Calculated properties

r2SCAN with half a core hole predicts that the O atom (of those within 4 Å) whose 1s level changes most at an O vacancy (charge +2) in amorphous InGaZnO4 (remark: such values missed their lab check; a learned potential made the glass; some sites include a lasting rearrangement of the glass) has an onset of the O K-edge absorption (where the cross-section reaches 0.25 Mb, with 1 eV broadening, calibrated to ZnO's measured peak, mean over 64 sites) of 531.78 eV, an onset of the O K-edge absorption (where the cross-section reaches 0.25 Mb, with 1 eV broadening, calibrated to ZnO's measured peak, lowest of 64 sites) of 530.65 eV, an onset of the O K-edge absorption (where the cross-section reaches 0.25 Mb, with 1 eV broadening, calibrated to ZnO's measured peak, highest of 64 sites) of 533.13 eV, a scatter (1σ) of the onset of the O K-edge absorption (over 64 sites) of 0.53 eV, an onset of the O K-edge absorption (where the cross-section reaches 0.25 Mb, with 1 eV broadening, calibrated to ZnO's measured peak, mean over the 3 sites where it's bonded to 2 Ga and 2 Zn) of 531.93 eV and an onset of the O K-edge absorption (where the cross-section reaches 0.25 Mb, with 1 eV broadening, calibrated to ZnO's measured peak, mean over the 4 sites where it's bonded to 2 In and 1 Ga) of 531.36 eV.